Task: estimate the r2SCAN result for Cs2Cu3ZnF12 (R-3m).
Answer: Bader volume averaged over Cs sites 36.4 Å³, Bader volume averaged over Cu sites 7.3 Å³, Bader volume averaged over Zn sites 8.3 Å³ and Bader volume averaged over F sites 13.7 Å³

Q: What does r²SCAN+rVV10 give for Rb4PdP2Se8 (P-1)?
A: The Bader volume averaged over Rb sites is 28.8 Å³, the Bader volume averaged over Pd sites is 21.0 Å³, the Bader volume averaged over P sites is 15.3 Å³ and the Bader volume averaged over Se sites is 36.9 Å³.

Task: estimate the r2SCAN result for ScRuRhSb (F-43m, #216).
Answer: Bader volume averaged over Sc sites 9.8 Å³, Bader volume averaged over Ru sites 18.7 Å³, Bader volume averaged over Rh sites 18.4 Å³ and Bader volume averaged over Sb sites 18.6 Å³

Q: What does r²SCAN+rVV10 give for CaTi<sub>8</sub>S<sub>16</sub> (P-3m1, #164)?
A: The Bader volume averaged over Ca sites is 13.8 Å³, the Bader volume averaged over Ti sites is 8.8 Å³ and the Bader volume averaged over S sites is 26.3 Å³.